Simulation summary

Crystal  Symmetry  System  Theory  Remark  Result
gas-phase reaction Mg(NEt2)2 + NH3 → Mg(NH2)(NEt2) + HNEt2  -  -  PBE0-D3(BJ)  -  imaginary frequency of the transition state (absolute value) 1260 1/cm; transition-state N-H bond length (bond being broken) 1.281 Å; transition-state Mg-N bond length (bond being broken) 2.071 Å; length of the incipient N-H bond at the first-order saddle point 1.355 Å; length of the incipient Mg-N bond at the first-order saddle point 2.067 Å
few-layer WSe2 (N = 3) in the AbA CaC AbA configuration  -  stacking listed bottom to top, anions in uppercase  rev-vdW-DF2  not checked against measurements  V_2 − V_1 (mean electrostatic potential at each layer's atoms, layers numbered from the bottom) 60.8 mV; V_3 − V_2 (mean electrostatic potential at each layer's atoms, layers numbered from the bottom) -60.8 mV
gas-phase DI channel e⁻ + FeBr(CO) → 2e⁻ + Fe(CO)⁺ + Br  -  -  ωB97M-V//ωB97X-D3(BJ)  not checked against measurements; unsure, as CCSD(T) disagrees  thermochemical reaction threshold ΔE(0 K) 10.66 eV
gas-phase reaction Sr(dmap)2 → Sr(dmap) + dmap  -  dmap: 1-dimethylamino-2-propoxo  r²SCAN-D4//PBE0-D3(BJ)  not checked against measurements  BDE_298 393.7 kJ mol⁻¹
AlN(10-10) with one NH2 adsorbed at each top-layer Al site and one H at each top-layer N site  -  F atom (no bond to the surface; accepting 3 H bonds from N) of reacted HF (split into F (with no bond to the surface) and H (on N)), areal coverage of 1.08 per square nanometer  PBEsol ΔSCF on r²SCAN+rVV10 geometries  its lab check passed, but had no case like this; other products may be lower  BE(F 1s) relative to E_vac of the surface prior to adsorption (single-line experimental calibration) 686.91 eV
*Ir(CH2CHCH2)(CO)3 + *O → *Ir(CH2CHCH2)(CO)2 + *CO2 on Ir(211)  -  -  harmonic transition-state theory on r²SCAN+rVV10//rev-vdW-DF2  the same calculation in rev-vdW-DF2 missed its lab check on barriers; a lower path, on which other bonds change too, may exist; the barrier may be far too high, as the path may not begin at the reactant's lowest pose; only an estimate, as no saddle converged  lg(k_f/s⁻¹) at 200 °C, site-normalised, unit coverages -7.7; lg(k_f/s⁻¹) at 300 °C, site-normalised, unit coverages -4.1; lg(k_f/s⁻¹) at 400 °C, site-normalised, unit coverages -1.6; log10 of the backward rate constant in site⁻¹ s⁻¹ at 300 °C and unit coverages -14.4
gaseous AlMe3(PH3)⁻  -  doublet, anion of: trimethyl(phosphine)aluminium  ωB97X-D3(BJ)  the ion is at best metastable  vibrational zero-point energy 3.463 eV
gaseous indium triiodide (InI3)  -  I atom (bonded to In; one of 3 alike), isolated molecule  RPBE ΔSCF on r²SCAN+rVV10 geometries  its lab check passed, but lacked some of these elements  E_B(I 3d5/2) (E_vac = 0, calibrated to one experimental line) 626.26 eV; ΔBE(I 3d5/2) vs. I bonded to H in HI(g) -1.30 eV
polar o-phase ZrO2 with Ge on 6.25% of cation sites, the dopants occupying neighbouring cation planes one after another, perpendicular to the Pca2_1 c axis  -  fully relaxed Zr30Ge2O64 supercell, single-domain, x_1 along the long axis and x_3 along P, with P referenced to fluorite  r²SCAN+rVV10  not checked against measurements  piezoelectric strain coefficient d33,f of a laterally clamped film, along c -5.15 pm/V
gaseous WF5(NHMe)  -  name: pentafluoro(methylamido)tungsten  binary-encounter-Bethe (BEB) theory on Hartree-Fock orbitals with an ωB97M-V threshold  not checked against measurements; Hartree-Fock's electronic state may differ from DFT's  electron collisional ionisation rate coefficient in a Maxwellian plasma with kT_e = 2 eV 6.8e-17 m³/s; electron collisional ionisation rate coefficient in a Maxwellian plasma with kT_e = 3 eV 7.2e-16 m³/s; electron collisional ionisation rate coefficient in a Maxwellian plasma with kT_e = 5 eV 6.6e-15 m³/s; electron collisional ionisation rate coefficient in a Maxwellian plasma with kT_e = 10 eV 5e-14 m³/s
B substituting for Si at the coincidence interface of C54 TiSi2(001) with Si-terminated 3C-SiC(111)  -  area per solute 0.59 nm², commensurate at 3:7 surface cells, twist angle of 10.7°, in-plane strains of 1.6% and 1% in SiC, lattice axes labelled a < b < c  DFT-PBEsol  not checked against measurements; an idealized interface, with no sites tried inside the SiC  segregation energy at the most stable site, relative to a substitutional site in bulk TiSi2 (negative = favorable segregation) -0.73 eV
sodium interstitial in amorphous Si2N2O  -  total charge +1, E_F halfway between the band edges, sample mean over cells with the metal at each cell's lowest-energy site  HSE06 on r²SCAN geometries  not checked against measurements; a learned potential made the glass; the guest binds to a flaw of the glass in some cells  insertion energy relative to an isolated Na atom -2.39 eV
(0001) surface of β-Si3N4 bearing 6.0 NH2 and 6.0 NH per square nanometer  -  band of the antisymmetric deformation of SiH3 bonded to N (2 modes per cell) at the reacting site after the step N-H* + SiH3(NiPr2) → N-SiH3* + HNiPr2, A_cell = 1.5 nm²  DFT-PBEsol  such values missed their lab check in r2SCAN+rVV10; the product may have lower forms  harmonic vibrational frequency (intensity-weighted average) 903 1/cm
clean (110) surface of tungsten  -  1-hexene adsorbed, slab cell with a surface area of 1.13 nm²  transition-state theory on optB88-vdW//r²SCAN+rVV10  not checked against measurements  activation energy of non-dissociative desorption at 250 °C (Arrhenius) 2.02 eV; 150 °C rate constant for desorption as the intact molecule, as log10(k/s⁻¹) -4.8; 250 °C rate constant for desorption as the intact molecule, as log10(k/s⁻¹) -0.2; 350 °C rate constant for desorption as the intact molecule, as log10(k/s⁻¹) 2.9; 450 °C rate constant for desorption as the intact molecule, as log10(k/s⁻¹) 5.1
one Ni atom filling a single Cu vacancy 3.5 Å beneath the Al-terminated (001) facet of CuAl2 (θ)  -  -  RPBE on rescaled rev-vdW-DF2 geometries  the same calculation in rev-vdW-DF2 missed its lab check on pure metals  substitutional formation energy referenced to ferromagnetic solid Ni and to solid Cu -1.00 eV
NiSi2 (nickel disilicide)  -  B step (close-packed, with a triangular microfacet) on the (111) surface, CaF2 structure, single-trilayer step on unreconstructed (553) vicinal, complete Si/Ni/Si terraces of width 14.3 Å, minimum-energy PBEsol edge termination at the center of the chemical potential window, 6-coordinate Ni as its least coordinated site, stoichiometry preserved  DFT-PBEsol  the same calculation in r2SCAN+rVV10 missed its lab check; not converged with the slab's thickness or the k-mesh  step formation energy E_step per unit cell along the step 376 meV; formation energy per unit length of step edge 98.7 meV/Å
surface-bound Al(CH3CH(CH2)CH3) on IrAl (110), Al/Ir-terminated  -  -  RPBE//rev-vdW-DF2  the same calculation in rev-vdW-DF2 missed its lab check  E_form (ref. Al(s), CH4(g), H2(g)) 1.55 eV
gas-phase ligand-exchange reaction SiBr4 + AlCl3 → SiBr3Cl + AlBrCl2  -  -  PW6B95-D3(BJ)//ωB97X-D3(BJ)  not checked against measurements  ΔH‡ (298 K, singlet path, vs. separated reactants) 47.5 kJ mol⁻¹
zinc blende gallium phosphide  F-43m, No. 216  interstitial P, charge 0, spin 1/2, about Cs symmetry, nucleus: P with 4 Ga at 2.33 to 2.37 Å, 4.66 Å from the atom with the most spin, mean of 2 alike  hybrid DFT (HSE06)  the isotropic part lacks core polarization  ³¹P isotropic hyperfine interaction a_iso 75.8 MHz; anisotropic part of the ³¹P hyperfine tensor, (A∥ − a_iso)/2 10.2 MHz
single Ru adatom on Ru(0001) with O preadsorbed at 11.8 × 10¹⁴ atoms/cm²  -  lateral cell area: 1.02 nm²  RPBE//rev-vdW-DF2  the same calculation in rev-vdW-DF2 missed its lab check on clean surfaces  formation energy relative to Ru(s) 1.88 eV; change in adsorption energy relative to the clean surface (positive = weaker binding) 0.64 eV
a free-standing (001) film of 6 cation layers cut from polar orthorhombic (Pca21) Hf0.5Zr0.5O2  -  polar axis c, Hf and Zr in alternate planes, in-plane lattice relaxed, with areas as cut, with 1 × (OH⁻ added on the positive face and H⁺ added on the negative face) per 26 Å² cell  r²SCAN+rVV10  not checked against measurements  interlayer spacing between cation layers 1 and 2 (numbered from the positively polarized surface) 2.432 Å; interlayer spacing between cation layers 2 and 3 (numbered from the positively polarized surface) 2.526 Å; interlayer spacing between cation layers 3 and 4 (numbered from the positively polarized surface) 2.522 Å; interlayer spacing between cation layers 4 and 5 (numbered from the positively polarized surface) 2.547 Å; interlayer spacing between cation layers 5 and 6 (numbered from the positively polarized surface) 2.501 Å
Ga2O3 (amorphous)  -  O atom (bonded to 3 Ga; 2.61 Å from the defect) at an O vacancy holding one H (charge -1; as H on metal; the missing O was bonded to 3 Ga; nearest metals Ga at 1.1 Å, Ga at 1.6 Å, Ga at 2.5 Å, Ga at 3.1 Å and Ga at 3.4 Å)  DFT (r2SCAN)  not checked against measurements; a learned potential made the glass; metals trap two of the electrons, and in HSE06 such forms are almost never as stable as charge +1; without the cell's charged background, about 0.2 eV higher per unit of positive charge; with the core hole its sign may differ  initial-state ΔBE(O 1s) vs. the O mean in the defect-free film -0.11 eV; initial-state chemical shift of the O 1s XPS binding energy from the same atom's defect-free value 0.02 eV
amorphous Al2O3 (7.2 OH/nm²) after the reaction Mo(C6H6)2 → Mo(C6H6)* + C6H6  -  reaction Mo(C6H6)* + H2 → Mo(H2)* + C6H6 (with the co-reactant's H-H bond parted), at a gas pressure of 10 Pa, in a 1.11 nm² simulation cell  transition-state theory on optB88-vdW//r²SCAN+rVV10  not checked against measurements; a higher saddle may lie on the way; a lower path may exist; a spin crossing wasn't calculated; an upper limit; one patch of a glass that a learned potential made; the precursor's own reaction is doubtful; the products lie above the transition state; the slab has a lower form  Arrhenius activation energy referenced to the adsorbed state at 250 °C 0.50 eV; log k (base 10, k in s⁻¹) for the surface reaction from the adsorbed state at 250 °C 8.6; base-10 logarithm of the reactive sticking coefficient, 250 °C -11.3
low-density a-InGaZnO4 (ρ = 5.24 g/cm³)  -  Zn atom (bonded to 4 O at 1.87 to 2.10 Å), non-defective cell, melt-quench realization 7  HSE06 on r²SCAN geometries  such values missed their lab check; a learned potential made the glass  ⁶⁷Zn NQCC (C_Q) -31.5 MHz
Mg3Ir  P63/mmc, No. 194  relaxed using the r2SCAN functional  DFT-PBEsol  -  average carrier speed at the Fermi level 7.19 ×10⁵ m/s
one Ni-for-Si substitution 3.1 Å deep in PtSi(011) with Si termination  -  nickel atom shifts off its nominal site on relaxing, crystal axes b < a < c  RPBE on rescaled rev-vdW-DF2 geometries  the same calculation in rev-vdW-DF2 missed its lab check on pure metals  substitutional formation energy referenced to ferromagnetic solid Ni and to solid Si 0.94 eV; energy of segregation from the corresponding site 5.1 Å deep to this site (negative if favorable) 0.03 eV
hydroxylated m-ZrO2(-111) with 4.5 bridging OH/nm²  -  reaction O-H* + HfCp(NMe2)3 → O-Hf(NMe2)3* + CpH (HfCp(NMe2)3 = (cyclopentadienyl)tris(dimethylamido)hafnium), at a gas pressure of 10 Pa, in a 1.33 nm² simulation cell  transition-state theory on ωB97M-V//r²SCAN+rVV10  r2SCAN+rVV10 missed its lab check on sticking probabilities; a lower, reacted state exists; includes a rearrangement of the surface; other bonds change too; with estimated vibrations  log k (base 10, k in s⁻¹) for the surface reaction from the adsorbed state at 250 °C 6.9
a-HfO2 with a surface OH coverage of 6.7 per nm²  -  ZrCl4 adsorbed, slab cell with a surface area of 1.19 nm²  r²SCAN+rVV10  includes a surface proton's move; one patch of a glass that a learned potential made  closest Zr···O contact, Zr of the molecule to O of the surface 1.94 Å; closest Cl···Hf contact, Cl of the molecule to Hf of the surface 2.62 Å; closest Cl···H contact, Cl of the molecule to H of the surface 2.07 Å; Δd_max(Zr–Cl)/d_0 upon adsorption 14 %; total Bader charge of the adsorbed molecule -0.19 e
dipolar dissociation (DD) channel e⁻ + SiCl2Br → Br⁻ + [SiCl2]⁺ + e⁻ (gas phase)  -  -  ωB97M-V//ωB97X-D3(BJ)  not checked against measurements  thermochemical reaction threshold ΔE(0 K) 8.33 eV
acetylacetonate ligand transfer to the Al/Co-terminated CoAl(110) surface (Al(C2H5)(acac)* → Al(C2H5)* + acac*)  -  acac: acetylacetonate  rev-vdW-DF2  the saddle has no imaginary mode on a rigid slab; DFT didn't follow the whole path  breaking Al-O bond distance at the TS 2.37 Å; net Bader charge on the adsorbate in the activated complex -1.02 e; zero-point vibrational energy correction to the forward reaction barrier -0.03 eV
ZrO2:Ta,N (P21/c monoclinic) with 3.12% cation-site Ta and 1.56% anion-site N  -  unstressed, disorder represented by a single Zr31TaO63N quasirandom cell  DFT (r2SCAN)  not checked against measurements  ε_∞ (mean) 4.93
pseudomorphic Ag on clean TiN(100)  -  -  DFT-PBEsol  the same calculation in r2SCAN+rVV10 missed its lab check on wetting  formation energy per atom of monolayer 1 relative to the unstrained bulk metal (negative = wetting) 0.68 eV; ΔE_f (ML 2) per atom vs. unstrained bulk metal -0.06 eV; ΔE_f (ML 3) per atom vs. unstrained bulk metal -0.08 eV; γ(1 ML/substrate) − γ(bare substrate), with μ_metal = E_bulk 1.23 J/m2; E_b(1 ML) = (E_slab + N E_atom − E_ML/slab)/N 2.41 eV